DFT results

## Ag3AsF12 (P-1, no. 2)
r²SCAN results
nearest neighbours (As–F): 1.72 Å
nearest neighbours (Ag–F): 1.92 Å

## SnSr2Se3F2 (Pnma, no. 62)
r²SCAN results
nearest neighbours (Sn–Se): 2.49 Å
nearest neighbours (Sr–F): 2.54 Å

## α-LiAlO2 (R-3m)
r²SCAN results
nearest neighbours (Al–O): 1.91 Å
nearest neighbours (Li–O): 2.10 Å

## strontium chromium tantalum oxide (Sr4CrTaO8) (Cmmm, no. 65)
r2SCAN+U results
nearest neighbours (Ta–O): 1.95 Å
nearest neighbours (Cr–O): 1.96 Å
nearest neighbours (Sr–O): 2.42 Å

## AgCuHgSnS4 (I-4)
r²SCAN results
nearest neighbours (Cu–S): 2.29 Å
nearest neighbours (Sn–S): 2.44 Å
nearest neighbours (Ag–S): 2.55 Å
nearest neighbours (Hg–S): 2.59 Å

## alpha-SbO2
r²SCAN results
nearest neighbours (Sb–O): 1.95 Å

## CdSbS2Br (C2/m)
r2SCAN+rVV10 results
nearest neighbours (Sb–S): 2.49 Å
nearest neighbours (Cd–S): 2.60 Å
nearest neighbours (Cd–Br): 2.75 Å

## Ga2Mg2Se3S2 (P-3m1, no. 164)
r2SCAN+rVV10 results
nearest neighbours (Ga–S): 2.19 Å
nearest neighbours (Ga–Se): 2.47 Å
nearest neighbours (Mg–S): 2.55 Å
nearest neighbours (Mg–Se): 2.73 Å

## zirconium gallium carbide (Zr4GaC3) (P63/mmc, no. 194)
r²SCAN results
nearest neighbours (Zr–C): 2.26 Å
nearest neighbours (Zr–Ga): 2.97 Å

## IrP2O7 (P-1, no. 2)
r²SCAN results
nearest neighbours (P–O): 1.50 Å
nearest neighbours (Ir–O): 1.96 Å

## TlSbP2S6 (P21, no. 4)
r2SCAN+rVV10 results
nearest neighbours (P–S): 1.96 Å
nearest neighbours (Sb–S): 2.56 Å
nearest neighbours (Tl–S): 3.21 Å

## strontium gallium ruthenium oxide (Sr6GaRu2O12) (C2/m, no. 12)
r²SCAN results
nearest neighbours (Ru–O): 1.94 Å
nearest neighbours (Ga–O): 1.97 Å
nearest neighbours (Sr–O): 2.44 Å

## strontium calcium copper fluoride (SrCa2CuF8) (P-1, no. 2)
r²SCAN results
nearest neighbours (Cu–F): 1.88 Å
nearest neighbours (Ca–F): 2.24 Å
nearest neighbours (Sr–F): 2.38 Å

## layered perovskite Ti2La2O7 (P21, no. 4)
r²SCAN results
nearest neighbours (Ti–O): 1.77 Å
nearest neighbours (La–O): 2.39 Å

## potassium zinc arsenide (KZnAs) (P63/mmc, no. 194)
r2SCAN+rVV10 results
nearest neighbours (Zn–As): 2.42 Å
nearest neighbours (K–Zn): 3.50 Å

## La4N2Te2S (C2/m, no. 12)
r2SCAN+rVV10 results
nearest neighbours (La–N): 2.21 Å
nearest neighbours (La–S): 2.94 Å
nearest neighbours (La–Te): 3.39 Å

## lanthanum platinum oxide (La2Pt2O5) (P42/m, no. 84)
r²SCAN results
nearest neighbours (Pt–O): 2.04 Å
nearest neighbours (La–O): 2.37 Å

## cesium mercury tin sulfide (Cs2Hg3Sn2S8) (P-1, no. 2)
r2SCAN+rVV10 results
nearest neighbours (Hg–S): 2.35 Å
nearest neighbours (Sn–S): 2.39 Å
nearest neighbours (Cs–S): 3.56 Å

## NaErO2 (C2/c)
r²SCAN results
nearest neighbours (Er–O): 2.25 Å
nearest neighbours (Na–O): 2.37 Å

## β-SeO2
r2SCAN+rVV10 results
nearest neighbours (Se–O): 1.63 Å

## Mg2TeSe (Cm, no. 8)
r2SCAN+rVV10 results
nearest neighbours (Mg–Se): 2.57 Å
nearest neighbours (Mg–Te): 2.76 Å

## KGdP4O12 (C2/c)
r²SCAN results
nearest neighbours (P–O): 1.48 Å
nearest neighbours (Gd–O): 2.37 Å
nearest neighbours (K–O): 2.74 Å

## KAuN4O12 (P21/c, no. 14)
r²SCAN results
nearest neighbours (N–O): 1.21 Å
nearest neighbours (Au–O): 2.01 Å
nearest neighbours (K–O): 2.75 Å

## indium sulfide (In2S) (P31m, no. 157)
r2SCAN+rVV10 results
nearest neighbours (In–S): 2.68 Å